According to DFT-PBEsol, the Y_Zr defect in ZrTaCo4 (No. 216) (1 in 4) has a DOS within ~0.4 eV of E_F of 1.326 states/eV per atom, a degree of spin polarisation around E_F of -14.43 %, a net μ_spin per cell of 5.49 μ_B and a highest spin magnetic moment among all atomic sites of 0.403 μ_B.
According to SOGGA, Au4InSb3 (No. 65) has a DOS within ~0.4 eV of E_F of 0.430 states/eV per atom.
At the DFT-HSE06 level, the Ir_Pt defect in Zr2PtSi2 (No. 127) (1 in 6) shows a DOS within ~0.4 eV of E_F of 0.315 states/eV per atom.
At the r2SCAN+rVV10 level, the Mn_V defect in V2Ru3 (No. 139) (1 in 10) shows a DOS within ~0.4 eV of E_F of 0.742 states/eV per atom, a degree of spin polarisation around E_F of 6.98 %, a net μ_spin per cell of 4.511 μ_B and a highest spin magnetic moment among all atomic sites of 3.628 μ_B.
According to DFT-PBEsol, the V_Mg^{0} defect in Ca6MgGa (No. 139) (32-atom cell) has a DOS within ~0.4 eV of E_F of 0.938 states/eV per atom.
According to DFT-r2SCAN, the Mn_Co defect (site 2 of 3) in FeCo5Pt6 (No. 123) (20% Mn) has a DOS within ~0.4 eV of E_F of 0.712 states/eV per atom, a degree of spin polarisation around E_F of -55.54 %, a net μ_spin per cell of 17.44 μ_B and a highest spin magnetic moment among all atomic sites of 3.912 μ_B.
According to DFT-PBEsol, the Ni_Ag defect (site 7 of 8) in AuAg8In3 (No. 156) (1 in 32) has a DOS within ~0.4 eV of E_F of 0.296 states/eV per atom.
According to DFT-HSE06, Ta4Nb2Si2C7P (Pm) (close pair) has a DOS within ~0.4 eV of E_F of 0.193 states/eV per atom.
At the DFT-r2SCAN level, Rh substituting for Co in Zr4CoP (P4/mcc) (1 in 4) shows a DOS within ~0.4 eV of E_F of 0.905 states/eV per atom.
At the DFT (LDA) level, Ni6AlTe2 (Cm) shows a DOS within ~0.4 eV of E_F of 0.781 states/eV per atom.
According to MS1, the Sn_Si defect in Ta5B2Si (No. 69) (1 in 4) has a DOS within ~0.4 eV of E_F of 0.331 states/eV per atom.
At the AM05 level, the H_i^{0} defect in Sc3Si5 (No. 157) (24-atom cell) shows a DOS within ~0.4 eV of E_F of 0.280 states/eV per atom.
At the DFT-r2SCAN level, the Hg_Zn defect (next to 1 Pd and 9 Zn) in LaPdZn11 (No. 2) (1 in 22) shows a DOS within ~0.4 eV of E_F of 0.318 states/eV per atom.
According to SOGGA11, the Sb_Fe defect (next to 8 Fe) in D03 triiron aluminide (1 in 24) has a DOS within ~0.4 eV of E_F of 1.104 states/eV per atom, a degree of spin polarisation around E_F of 29.26 %, a net μ_spin per cell of 22.67 μ_B and a highest spin magnetic moment among all atomic sites of 2.335 μ_B.
According to DFT-PBEsol, the Fe_Ni defect in La5Ni2Al (No. 69) (1 in 8) has a DOS within ~0.4 eV of E_F of 1.113 states/eV per atom.
At the DFT-PBEsol level, the V_Ir^{0} defect (site 2 of 2) in Ti2Ir2CoCuAl2 (No. 115) (32-atom cell) shows a DOS within ~0.4 eV of E_F of 0.590 states/eV per atom, a degree of spin polarisation around E_F of 14.65 %, a net μ_spin per cell of 3.943 μ_B and a highest spin magnetic moment among all atomic sites of 1.085 μ_B.